First-principles data

clean GaN(10-10), ordered monolayer of the carboxylic acid C13H10O2 (R-COOH → RCOO* + H*, R = biphenyl-4-yl, H* on a surface anion), Γ = 4.06 molecules nm⁻², 2/cell by r2SCAN+rVV10 on rev-vdW-DF2 geometries (remark: this kind of calculation missed its lab check; such changes were mostly too negative) => change in work function on coating (the step in the vacuum level, with no band bending) -1.29 eV
clean platinum (111) surface, ordered monolayer of the thiol C11H24OS (R-SH → RS* + ½ H2, R = 11-hydroxyundecyl), Γ = 5 molecules nm⁻², 1/cell by r2SCAN+rVV10 on rev-vdW-DF2 geometries (remark: this kind of calculation missed its lab check; such changes were mostly too negative) => change in work function on coating -2.07 eV
bare hexagonal La2O3(0001), ordered monolayer of the alcohol C4H10O (R-OH → RO* + H*, R = butyl, H* on a surface anion), Γ = 4.99 molecules nm⁻², 2/cell by BEEF-vdW on rev-vdW-DF2 geometries (remark: this kind of calculation missed its lab check; such changes were mostly too negative; includes a rearrangement of the surface) => change in work function on coating (the step in the vacuum level, with no band bending) -0.78 eV
hydroxylated monoclinic ZrO2(-111) with 4.5 bridging OH per nm², ordered monolayer of the silanetriol C12H28O3Si (O-H* + R-Si(OH)3 → O-Si(OH)2R* + H2O, R = dodecyl), Γ = 2.25 molecules nm⁻², 1/cell by rev-vdW-DF2 (remark: this kind of calculation missed its lab check; such changes were mostly too negative; the silanes aren't cross-linked; protons moved, so the layer isn't quite the equation's product; includes a rearrangement of the surface) => change in work function on coating (the step in the vacuum level, with no band bending) -0.64 eV
bare Ir(111), ordered monolayer of the thiol C7H8S (R-SH → RS* + ½ H2, R = benzyl), 4.49 molecules per nm², 2 per cell by rev-vdW-DF2 (remark: this kind of calculation missed its lab check; such changes were mostly too negative) => change in work function on coating -2.03 eV
diamond(111), with one H on each top C atom, ordered monolayer of the alkyne C20H38 (C-H* + R-C≡CH → C-CH=CHR*, R = octadecyl), 4.56 molecules per nm², 1 per cell by r2SCAN+rVV10 on rev-vdW-DF2 geometries (remark: this kind of calculation missed its lab check; such changes were mostly too negative) => change in work function on coating (the step in the vacuum level, with no band bending) -0.46 eV
bare Al(111), ordered monolayer of the alcohol C12H26O (R-OH → RO* + ½ H2, R = dodecyl), 4.84 molecules per nm², 1 per cell by rev-vdW-DF2 (remark: this kind of calculation missed its lab check; such changes were mostly too negative; a thicker slab binds a little more weakly) => change in work function on coating -2.23 eV
bare Rh(111), ordered monolayer of the phosphonic acid C18H39O3P (R-PO(OH)2 → RPO3* + H2, R = octadecyl), 4.6 molecules per nm², 2 per cell by optB88-vdW on rev-vdW-DF2 geometries (remark: this kind of calculation missed its lab check; such changes were mostly too negative; noisy by about 0.05 eV) => change in work function on coating -1.08 eV